First-principles data

compound  system  method  quadrupole coupling constant of ⁶⁷Zn [MHz]  electric field gradient asymmetry parameter  ∫(ρ↑ − ρ↓) dV over the atom's Voronoi cell [electrons]  d-orbital spin population in the atom's PAW sphere [electrons]
B4 ZnO  Zn vacancy (V_Zn), charge -1, spin 1/2, about Cs symmetry, nucleus: Zn with 4 O at 1.89 to 2.02 Å, 5.18 Å from the atom with the most spin, mean of 2 alike  HSE06 hybrid DFT  -17.3  0.28  0.001  0.001